## MgIn2GeN4 (120) surface (Pmn2_1, No. 31)
r2SCAN results
E_surf: 1.66 J m-2

## TiIrZn (P63/mmc), (10-12) surface
r2SCAN results
remark: perhaps lowered by a distortion
E_surf: 1.67 J m-2

## HgZn7Sn8As16 (112) surface (I-4, No. 82)
r2SCAN results
E_surf: 0.69 J m-2

## Y3In (P63/mmc), (10-12) surface
PBEsol results
E_surf: 1.16 J m-2

## La12Ga20O47Te (1-11) surface (P1, No. 1)
r2SCAN results
E_surf: 1.02 J m-2

## NaSn2Se3 (131) surface (C2/m, No. 12)
r2SCAN+rVV10 results
E_surf: 0.35 J m-2

## Ti4Mo2Si5 (011) surface (Ibam, No. 72)
r2SCAN results
E_surf: 2.09 J m-2

## NiGa7Al24N32 (10-1) surface (Cm, No. 8)
r2SCAN results
remark: may be polar
E_surf: 3.03 J m-2